Computed values

LuAgPb (F-43m) was studied in r2SCAN meta-GGA, where its ρ equals 10.77 g/cc, its cohesive energy of the solid equals 3.71 eV atom⁻¹ and its total DOS at the Fermi energy equals 0.131 per eV per atom. LuHI2 (R3m) was studied in r2SCAN+D4, where its ρ equals 6.92 g/cc and its energy relative to competing phases equals 6 meV per atom. GeSb2 (Pnma) was studied in r2SCAN meta-GGA, where its ρ equals 5.81 g/cc, its energy relative to competing phases equals 70 meV per atom, its cohesive energy of the solid equals 2.92 eV atom⁻¹ and its total DOS at the Fermi energy equals 0.10 per eV per atom. Within r2SCAN+rVV10, Rb2AgBiCl6 (Fm-3m) is found to have a ρ of 3.85 g/cc, an energy relative to competing phases of 29 meV per atom and a cohesive energy of the solid of 3.10 eV atom⁻¹. Experiment gives ZnCO3 (R-3c) a density of 4398 kg/m³ (293 K). Within r2SCAN meta-GGA, calcite-type zinc carbonate is found to have a ρ of 4.46 g/cc, an energy relative to competing phases of -101 meV per atom and a cohesive energy of the solid of 5.10 eV atom⁻¹. Within r2SCAN meta-GGA, barium cadmium niobate (P-3m1) is found to have a ρ of 6.49 g/cc and a cohesive energy of the solid of 6.01 eV atom⁻¹. Within r2SCAN+rVV10, Ba3In2UO9 (P-3m1) is found to have a ρ of 7.40 g/cc, an energy relative to competing phases of -34 meV per atom and a cohesive energy of the solid of 5.81 eV atom⁻¹. Within r2SCAN+rVV10, Cs2CrSnBr6 (P4/mmm) is found to have a ρ of 4.50 g/cc, an energy relative to competing phases of 41 meV per atom, a cohesive energy of the solid of 3.16 eV atom⁻¹ and a total DOS at the Fermi energy of 0.17 per eV per atom. Within r2SCAN meta-GGA, RbCeNi2As2 (P-3m1) is found to have a ρ of 6.14 g/cc, an energy relative to competing phases of 51 meV per atom, a cohesive energy of the solid of 4.04 eV atom⁻¹ and a total DOS at the Fermi energy of 0.45 per eV per atom. zinc cadmium thiocyanate (P1) was studied in r2SCAN meta-GGA, where its ρ equals 2.06 g/cc and its cohesive energy of the solid equals 4.52 eV atom⁻¹. In experiments on Na4SnS4 (P-421c), the density is 2.64 g/cm³ (tetragonal, directly measured). Within r2SCAN+rVV10, Na4SnS4 (P-421c) is found to have a ρ of 2.69 g/cc, an energy relative to competing phases of -26 meV per atom and a cohesive energy of the solid of 3.41 eV atom⁻¹. Experiment gives TiO2 (Pnma) a density of 3.87 g/cm³ (TiO2-R (ramsdellite)). Experiment gives TiO2 (phase not stated) a cohesive energy of 456 kcal/mol, or 6.59 eV per atom (total bonding energy per mole of formula units). Within r2SCAN meta-GGA, titanium dioxide (Pnma) is found to have a ρ of 4.53 g/cc, an energy relative to competing phases of 64 meV per atom and a cohesive energy of the solid of 6.72 eV atom⁻¹. Within r2SCAN meta-GGA, kieserite-type MgSeO4·H2O is found to have a ρ of 3.18 g/cc, an energy relative to competing phases of -22 meV per atom and a cohesive energy of the solid of 3.99 eV atom⁻¹. Mg2Ir3As (P63/mmc) was studied in r2SCAN meta-GGA, where its ρ equals 12.19 g/cc, its energy relative to competing phases equals 72 meV per atom, its cohesive energy of the solid equals 4.99 eV atom⁻¹ and its total DOS at the Fermi energy equals 0.50 per eV per atom. Within r2SCAN meta-GGA, CaIn6Sn (Immm) is found to have a ρ of 6.66 g/cc, a cohesive energy of the solid of 2.64 eV atom⁻¹ and a total DOS at the Fermi energy of 0.448 per eV per atom. SrCaBe4Si4 (P4/mmm) was studied in r2SCAN meta-GGA, where its ρ equals 2.92 g/cc, its energy relative to competing phases equals 51 meV per atom, its cohesive energy of the solid equals 4.00 eV atom⁻¹ and its total DOS at the Fermi energy equals 0.18 per eV per atom. Within r2SCAN meta-GGA, RbLiPdAs2 (Cmcm) is found to have a ρ of 4.90 g/cc, an energy relative to competing phases of 42 meV per atom and a cohesive energy of the solid of 3.02 eV atom⁻¹. LiTbMo2O8 (C2) was studied in r2SCAN meta-GGA, where its ρ equals 5.47 g/cc. Ti2ReIn (Fm-3m) was studied in r2SCAN meta-GGA, where its ρ equals 9.91 g/cc, its energy relative to competing phases equals 141 meV per atom, its cohesive energy of the solid equals 5.10 eV atom⁻¹ and its total DOS at the Fermi energy equals 0.33 per eV per atom. Within r2SCAN meta-GGA, CsIrPbH6 (R3m) is found to have a ρ of 6.02 g/cc, an energy relative to competing phases of 2 meV per atom and a cohesive energy of the solid of 2.95 eV atom⁻¹. TlCuO (Cmcm) was studied in r2SCAN meta-GGA, where its ρ equals 8.29 g/cc, its energy relative to competing phases equals 54 meV per atom and its cohesive energy of the solid equals 3.48 eV atom⁻¹. BaEuS6 (P-4) was studied in r2SCAN meta-GGA, where its ρ equals 4.28 g/cc, its energy relative to competing phases equals 62 meV per atom and its cohesive energy of the solid equals 3.96 eV atom⁻¹. ordered Mg0.5Zn0.5O (I41/amd) was studied in r2SCAN meta-GGA, where its ρ equals 5.31 g/cc, its energy relative to competing phases equals 46 meV per atom and its cohesive energy of the solid equals 4.47 eV atom⁻¹. CsMgP (P4/nmm) was studied in r2SCAN+rVV10, where its ρ equals 3.67 g/cc, its energy relative to competing phases equals -156 meV per atom and its cohesive energy of the solid equals 2.86 eV atom⁻¹. Within r2SCAN+rVV10, Ba5As3 (P63/mcm) is found to have a ρ of 5.13 g/cc, an energy relative to competing phases of -20 meV per atom and a cohesive energy of the solid of 3.83 eV atom⁻¹. Zr3Cu4Zn (P4/mmm) (spin polarization neglected) was studied in r2SCAN meta-GGA, where its ρ equals 7.68 g/cc, its cohesive energy of the solid equals 4.37 eV atom⁻¹ and its total DOS at the Fermi energy equals 1.015 per eV per atom. Within r2SCAN meta-GGA, Ca2Pd2Au (Immm) is found to have a ρ of 7.55 g/cc, an energy relative to competing phases of 8 meV per atom, a cohesive energy of the solid of 3.92 eV atom⁻¹ and a total DOS at the Fermi energy of 0.30 per eV per atom. Li2HgO2 (I4/mmm) was studied in r2SCAN+rVV10, where its ρ equals 5.97 g/cc, its energy relative to competing phases equals -106 meV per atom and its cohesive energy of the solid equals 3.43 eV atom⁻¹. cesium hexafluorotantalate (Cmmm) was studied in r2SCAN meta-GGA, where its ρ equals 4.62 g/cc, its energy relative to competing phases equals 14 meV per atom and its cohesive energy of the solid equals 5.26 eV atom⁻¹. Measurements on Na3PO4 (P-421c) find a cohesive energy of 3550.7 kJ/mol, or 4.6 eV per atom (298 K). Within r2SCAN+rVV10, trisodium phosphate (Pmn21) is found to have a ρ of 2.54 g/cc, an energy relative to competing phases of 22 meV per atom and a cohesive energy of the solid of 4.68 eV atom⁻¹. Within r2SCAN meta-GGA, TaOs2Zn (Fm-3m) is found to have a ρ of 17.56 g/cc, an energy relative to competing phases of 62 meV per atom, a cohesive energy of the solid of 6.56 eV atom⁻¹ and a total DOS at the Fermi energy of 0.67 per eV per atom. BaMgCdAs2 (P3m1) was studied in r2SCAN meta-GGA, where its ρ equals 5.15 g/cc, its energy relative to competing phases equals -6 meV per atom and its cohesive energy of the solid equals 3.10 eV atom⁻¹.